Computed values

Compound, Symmetry, Method, Result
Ca2Ir5Si4, Fmmm, r2SCAN, Ca-site Vzz 1.42 ×10²¹ V/m²; EFG asymmetry (Ca) 0.90; size of the Ca NMR quadrupolar coupling CQ 1.40 MHz; highest pure quadrupole resonance frequency of calcium 0.274 MHz; Si-site Vzz -4.33 ×10²¹ V/m²; EFG asymmetry (Si) 0.90
ZrCuGa, P63/mmc, r2SCAN, zirconium 4d density of states at the Fermi energy per eV per zirconium atom 0.42; copper 3d density of states at the Fermi energy per eV per copper atom 0.059; gallium 4s density of states at the Fermi energy per eV per gallium atom 0.005; gallium 4p density of states at the Fermi energy per eV per gallium atom 0.094
BaAu5Ge2, Immm, r2SCAN, real dielectric function ε1(633 nm) 0.81; imaginary permittivity ε″ at 633 nm 19
HfTi2, P-62m, r2SCAN, volume-specific absorption cross-section σ_abs/V of a small sphere in H₂O (400–700 nm) 12 μm²/μm³; volume-specific absorption cross-section σ_abs/V of a small sphere in H₂O (700–1350 nm) 3.8 μm²/μm³